crystal & space group & system & method & remark & result \\
\hline
beta-Si3N4 & P63/m & Al on Si's site next to a vacancy of N, charge +2, on the N site with 3 Si at 1.73 Å & r²SCAN & - & Bader partial charge q on one nitrogen atom lying 2.0 Å from the defect center -2.32 e; average Bader charge of 2 N atoms 2.1 Å from the defect center -2.33 e; average Bader charge of 3 N atoms 3.0 Å from the defect center -2.30 e; average Bader charge of 2 Si atoms 3.2 Å from the defect center 2.96 e; average Bader charge of 2 N atoms 3.4 Å from the defect center -2.30 e; average Bader charge of 2 Si atoms 3.5 Å from the defect center 3.09 e \\
(101) face of alpha-cristobalite SiO₂ with 2.4 O-bound trimethylsilyl groups and 2.4 OH groups per square nanometre & - & N atom (in a molecule with no bond to the surface; bonded to 2 C; accepting an H bond from O) of intact adsorbed pyridine, surface concentration Γ = 0.61 nm⁻² & r2SCAN on r2SCAN+rVV10 geometries & one of several forms of this termination & ground-state QTAIM charge of N -1.32 e; final-state Bader charge of N, including the core-hole charge -1.18 e; gain in QTAIM electron population of the adsorbate due to the core hole (exaggerates the charge transfer) 0.12 \\